According to r²SCAN, beta-NbBiO₄ has a mean phonon frequency (Bi) of 97 cm-1, a mean phonon frequency (Nb) of 253 cm-1 and a mean phonon frequency (O) of 400 cm-1.